1. Co in bcc W at the Σ = 3 symmetric tilt boundary, GB plane (111), rotation axis [1-10], one segregated atom for every 0.70 nm² of boundary: r2SCAN meta-GGA (remark: not checked against measurements) free-surface segregation energy, ΔE<sub>seg</sub>^FS, relative to substitutional solute in bulk W, with the solute where cleavage leaves it (negative = segregation favored) -1.28 eV